We ran optB88-vdW//rev-vdW-DF2 on PF3 adsorbed on Si-terminated Mo3Si(110) (remark: the same calculation in rev-vdW-DF2 missed its lab check) and found that its adsorption energy, with more negative values meaning stronger binding is -1.43 eV and its energy of formation from HF(g), PH3(g) and H2(g) is -2.97 eV.
We ran r2SCAN on HSE06 geometries on Cu on Zn's site next to a vacancy of Zn in wurtzite ZnO [P63mc] (charge -2, spin 1/2, about Cs symmetry, nucleus: Cu with 4 O at 1.82 to 2.08 Å, part of the defect and with the most spin) and found that its Voronoi spin population of the atom is 0.658 electrons.
When the etch step (*O)(*Si)(*SiH)SiH + HCl(g) → (*Si)(*SiH)SiHCl + *OH (HCl breaking the Si-O back bond; O inserted in one of its back bonds) on hydrogen-passivated Si(100)-2×1 surface with one hydrogen atom on each dimer atom (A_cell = 1.18 nm²) is calculated with r2SCAN+rVV10 (remark: its k-points omit Γ, so the gap may be too wide), the E_HOMO (slab, before reaction, vs. vacuum) is -5.34 eV and the vacuum-aligned LUMO level of the starting slab is -3.49 eV.
When TDMAHf on a bare nickel (111) surface (adsorbed as the whole molecule, 1.20 per square nanometre) is calculated with r2SCAN+rVV10, the E_def,surf is 0.36 eV, the adsorbate contribution to the deformation energy is 2.64 eV, the interaction energy between the distorted adsorbate and distorted surface is -5.92 eV and the nonlocal dispersion contribution to the adsorption energy is -1.39 eV.